DFT results

With HSE06-D3(BJ)//r²SCAN+rVV10, we obtain for the reaction O-Zr(NEtMe)3* → O-ZrH(NEtMe)2* + MeN=CHMe (β-hydride elimination; following O-H* + Zr(NEtMe)4 → O-Zr(NEtMe)3* + HNEtMe; the grafted Zr is bonded to one O and one OH of the surface) on (101) surface of α-cristobalite SiO$_2$ with 4.9 Q³ silanols per nm² (1.63 nm² surface cell) a theoretical gap of the thin slab with its surface states (before the step) of 4.35 eV, a highest occupied level of the slab (before the step, relative to vacuum) of -5.37 eV, a lowest unoccupied level of the slab (before the step, relative to vacuum) of -1.02 eV, a theoretical gap of the thin slab with its surface states (at the transition state) of 4.33 eV, a theoretical gap of the thin slab with its surface states (after the step, with any gaseous product gone) of 4.59 eV and a highest occupied level of the slab (after the step, with any gaseous product gone, relative to vacuum) of -6.03 eV.
Calculations on the etch step SF4(g) → F (on 2 Ga) + SF3 (on 1 O) (SF4 breaking its S-F bond) on clean β-Ga$_2$O$_3$(010) surface (1.37 nm² supercell) with HSE06-D3(BJ)//r²SCAN+rVV10 (remark: the surface is metastable, as it has a lower form) yield a theoretical gap of the thin slab with its surface states (before the step) of 3.06 eV, a highest occupied level of the slab (before the step, relative to vacuum) of -7.21 eV, a lowest unoccupied level of the slab (before the step, relative to vacuum) of -4.16 eV and a theoretical gap of the thin slab with its surface states (with the products adsorbed) of 3.08 eV.
Calculations on the etch step *Zn + *OH + HF(g) + NH3(g) → *Zn-F + H2O(g) + NH3(g) (HF turning OH into H2O, with NH3 as the proton's relay) on hydroxyl-covered wurtzite ZnO(0001) bearing 5.6 μ-OH per nm² (1.08 nm² supercell) with r²SCAN+rVV10 (remark: the polar slab has an unscreened field) yield a theoretical gap of the thin slab with its surface states (before the step) of 1.53 eV and a theoretical gap of the thin slab with its surface states (after the step, with any gaseous product gone) of 1.56 eV.
With HSE06-D3(BJ)//r²SCAN+rVV10, we obtain for the etch step Br2(g) → Br (on a further Ge and a further Ge) + Br (on the site's own Ge), with the surface's Ge-Ge parted, and Ge-F formed (the first reaction of Br2 near the Ge-Ge back bond of (*Ge)2GeF2; once the site has reacted with 1 F2) on (2×1) Ge(100) with one fluorine atom chemisorbed on each atom of the surface dimers (1.28 nm² supercell) (remark: its k-points omit Γ, so the gap may be too wide) a theoretical gap of the thin slab with its surface states (before the step) of 1.75 eV, a highest occupied level of the slab (before the step, relative to vacuum) of -7.62 eV, a lowest unoccupied level of the slab (before the step, relative to vacuum) of -5.87 eV, a theoretical gap of the thin slab with its surface states (at the transition state) of 1.23 eV and a theoretical gap of the thin slab with its surface states (with the products adsorbed) of 1.68 eV.
Calculations on the etch step Br2(g) → Br (on 1 O) + Br (on 1 Sn) (Br2 breaking its Br-Br bond) on bare (110)-oriented rutile SnO$_2$ surface (1.29 nm² supercell) with HSE06-D3(BJ)//r²SCAN+rVV10 (remark: may be too low, as electrons may enter the slab's coarsely sampled conduction band; sensitive to the slab's thickness) yield a theoretical gap of the thin slab with its surface states (at the transition state) of 1.06 eV.
Calculations on the etch step (*N)Si(OH)3 + H2O(g) → *NH + Si(OH)4(g) (H2O breaking the last Si-N back bond, with a neighbouring group of the surface as the proton's relay; once the site has reacted with 2 H2O) on non-crystalline Si$_3$N$_4$ with surface concentrations [NH$_2$] = 4.3 nm⁻² and [NH] = 4.3 nm⁻² (initial d(Si-O) = 1.62, 1.64, 1.64 Å and d(Si-N) = 1.75 Å at the reacting Si, 1.75 Å bond broken, cell area 1.16 nm²) with HSE06-D3(BJ)//r²SCAN+rVV10 (remark: one patch of a glass that a learned potential made; one site of one small amorphous model; the surface is metastable, as it has a lower form) yield a theoretical gap of the thin slab with its surface states (before the step) of 4.82 eV, a highest occupied level of the slab (before the step, relative to vacuum) of -5.97 eV and a lowest unoccupied level of the slab (before the step, relative to vacuum) of -1.15 eV.
With HSE06-D3(BJ)//r²SCAN+rVV10, we obtain for the reaction O-H* + MgCp2 → O-Mg(C5H5)* + CpH (first ligand exchange) on hydroxylated α-Al$_2$O$_3$(0001), with 5.1 terminal OH and 5.1 bridging OH per nm² (1.37 nm² surface cell) a theoretical gap of the thin slab with its surface states (before the step) of 6.73 eV, a highest occupied level of the slab (before the step, relative to vacuum) of -8.36 eV and a lowest unoccupied level of the slab (before the step, relative to vacuum) of -1.63 eV.
With HSE06-D3(BJ)//r²SCAN+rVV10, we obtain for the reaction C2H5* + H* → C2H6(g) (recombinative desorption) at two bonded surface atoms (Al-C2H5 and N-H) on otherwise clean AlN(11-20) (1.07 nm² surface cell) (remark: its k-points omit Γ, so the gap may be too wide) a theoretical gap of the thin slab with its surface states (before the step) of 4.04 eV, a highest occupied level of the slab (before the step, relative to vacuum) of -6.12 eV, a lowest unoccupied level of the slab (before the step, relative to vacuum) of -2.08 eV, a theoretical gap of the thin slab with its surface states (at the transition state) of 4.49 eV, a theoretical gap of the thin slab with its surface states (after the step, with any gaseous product gone) of 4.74 eV and a highest occupied level of the slab (after the step, with any gaseous product gone, relative to vacuum) of -6.55 eV.
Calculations on the etch step (*Si)2(*SiH)Si(NH2) + HCl(g) → (*Si)(*SiH)SiCl(NH2) + *SiH (HCl breaking the Si-Si back bond) on Si(100)-(2×1), with one NH2 and one H on each dimer, and every NH2 on the same side of the row (1.18 nm² cell) with HSE06-D3(BJ)//r²SCAN+rVV10 (remark: its k-points omit Γ, so the gap may be too wide) yield a theoretical gap of the thin slab with its surface states (before the step) of 1.96 eV, a highest occupied level of the slab (before the step, relative to vacuum) of -4.82 eV, a lowest unoccupied level of the slab (before the step, relative to vacuum) of -2.86 eV, a theoretical gap of the thin slab with its surface states (after the step, with any gaseous product gone) of 2.09 eV, a highest occupied level of the slab (after the step, with any gaseous product gone, relative to vacuum) of -4.95 eV and a lowest unoccupied level of the slab (after the step, with any gaseous product gone, relative to vacuum) of -2.86 eV.
Calculations on the etch step *YF2 + HF(g) → *YF2-F + H (on 1 O) (HF splitting its H-F bond) on surface-fluorinated bixbyite-type Y$_2$O$_3$(111) with 3.1 F atoms/nm² in bridging positions (1.94 nm² supercell) with r²SCAN+rVV10 (remark: the product has a lower form) yield a theoretical gap of the thin slab with its surface states (with the products adsorbed) of 4.26 eV.